According to r2SCAN-D4//ωB97X-D3(BJ), the gas-phase dissociative electron attachment e⁻ + WOCl4(PMe3) → WOCl3(PMe3)⁻ + Cl (remark: not checked against measurements) has a thermodynamic threshold energy at 0 K of 0.85 eV.
At the CCSD(T)//ωB97X-D3(BJ) level, the gas-phase dissociative electron attachment e⁻ + AlH2(PH3) → AlH(PH3)⁻ + H (remark: not checked against measurements) shows a thermodynamic threshold energy at 0 K of 2.09 eV.
At the B2GP-PLYP-D3(BJ)//ωB97X-D3(BJ) level, the gas-phase ion-pair formation e⁻ + HfF2(NMe2) → HfF2⁺ + NMe2⁻ + e⁻ (remark: not checked against measurements) shows a thermodynamic threshold energy at 0 K of 11.24 eV.
At the CCSD(T)//ωB97X-D3(BJ) level, the gas-phase dissociative ionization e⁻ + TeHF → TeH + F⁺ + 2 e⁻ (remark: not checked against measurements) shows a thermodynamic threshold energy at 0 K of 20.73 eV.
At the B2GP-PLYP-D3(BJ)//ωB97X-D3(BJ) level, the gas-phase ion-pair formation e⁻ + ZnFCl → ZnF⁺ + Cl⁻ + e⁻ (remark: not checked against measurements) shows a thermodynamic threshold energy at 0 K of 10.22 eV.
According to r2SCAN-D4//ωB97X-D3(BJ), the gas-phase dissociative electron attachment e⁻ + TaCl4(NHMe) → TaCl3(NHMe) + Cl⁻ (remark: not checked against measurements) has a thermodynamic threshold energy at 0 K of 0.41 eV.
At the r2SCAN-D4//ωB97X-D3(BJ) level, the gas-phase dissociative ionization e⁻ + Ge(GeH3)Cl3 → GeCl3⁺ + GeH3 + 2 e⁻ (remark: not checked against measurements) shows a thermodynamic threshold energy at 0 K of 11.30 eV.
At the B2GP-PLYP-D3(BJ)//ωB97X-D3(BJ) level, the gas-phase dissociative electron attachment e⁻ + MoO2(NEtMe) → MoO2⁻ + NEtMe (remark: not checked against measurements) shows a thermodynamic threshold energy at 0 K of 2.15 eV.
According to CCSD(T)//ωB97X-D3(BJ), the gas-phase dissociative electron attachment e⁻ + Si(OH)3(OEt) → Si(OH)3⁻ + OEt (remark: not checked against measurements; a structure keeps a stray imaginary mode) has a thermodynamic threshold energy at 0 K of 4.04 eV.
According to ωB97M-V//ωB97X-D3(BJ), the gas-phase dissociative ionization e⁻ + MeC≡CMe → CH3CC⁺ (rearranged) + CH3 + 2 e⁻ (parent molecule: 2-butyne) has a thermodynamic threshold energy at 0 K of 13.85 eV.
According to B2GP-PLYP-D3(BJ)//ωB97X-D3(BJ), the gas-phase dissociative electron attachment e⁻ + SiMe3Br → SiMe2Br + CH3⁻ (remark: not checked against measurements) has a thermodynamic threshold energy at 0 K of 3.88 eV.
According to CCSD(T)//ωB97X-D3(BJ), electron-impact ion-pair formation from gas-phase SiCl₂(NH₂)₂ yielding SiCl₂(NH₂)⁺ and NH₂⁻ (remark: not checked against measurements) has a thermodynamic threshold energy at 0 K of 11.03 eV.